DFT results

We ran DFT-r2SCAN on a Ga atom (bonded to 4 O; 3.70 Å from the defect) at an O vacancy holding one H (charge -1; as H on metal; the missing O was bonded to 2 In and 1 Zn; nearest metals Zn at 1.7 Å, In at 1.7 Å, In at 2.3 Å, Zn at 3.2 Å and In at 3.3 Å) in reduced-density amorphous InGaZnO4 (ρ = 5.53 g cm⁻³) (remark: not checked against measurements; a learned potential made the glass; metals trap two of the electrons, and in HSE06 such forms are almost never as stable as charge +1; without the cell's charged background, about 0.2 eV higher per unit of positive charge; with the core hole its sign may differ) and found that its initial-state Ga 1s binding-energy shift (relative to its element's mean in the defect-free film) is 0.33 eV and its initial-state Ga 1s binding-energy shift (relative to the same atom without the defect) is -0.18 eV.